[DFT-PBEsol] Cu₄Al₄RhAg (space group P4/m, No. 83) (remark: doubtful: the cell and its end members may not have kept one structure): ΔH_mix relative to RhAl₂Cu₂ (P4/m) and AgAl₂Cu₂ (P4/m) = -92.00 meV atom⁻¹